Computed values

Task: estimate the DFT (r2SCAN) result for the (100) surface of CoSb3 [Im-3] (no spin) (remark: may be polar).
Answer: surface energy γ 0.92 J/m^2

Task: estimate the DFT (r2SCAN) result for a (11-20) slab of rhombohedral Mg3InGaO6 [No. 160].
Answer: surface energy γ 1.32 J/m^2

Task: estimate the DFT (r2SCAN) result for orthorhombic LaNd2Co [No. 62].
Answer: theoretical density 6.96 g/cc, energy relative to the most stable decomposition products 20 meV/atom and DOS at E_F 0.79 per eV per atom

Task: estimate the DFT (r2SCAN) result for tetragonal Sc4Co3Ru [No. 123].
Answer: theoretical density 6.03 g/cc, energy relative to the most stable decomposition products 5 meV/atom, crystal binding energy relative to isolated atoms 4.94 eV atom⁻¹ and DOS at E_F 0.37 per eV per atom

Q: What does an optimally tuned hybrid (PBE-based, with a spin-orbit correction) give for Sr6P3N [P21/c]?
A: The calculated band gap indirectness (E_dir − E_g) from the optimally tuned hybrid is 0.01 eV.

Task: estimate the DFT (r2SCAN) result for a (112) slab of orthorhombic Lu2Co2Al [No. 71].
Answer: surface energy γ 1.50 J/m^2

Q: What does DFT (r2SCAN) give for the (0001) surface of MgZr3C2 [P63/mmc]?
A: The r2SCAN molecular adsorption energy of N2 is -2.70 eV.

Q: What does DD-RSH-CAM with spin-orbit coupling give for monoclinic InF3 [No. 12]?
A: The calculated energy gap is 10.64 eV.
In experiments on InF3 (R-3c), the band gap is 8.2 eV.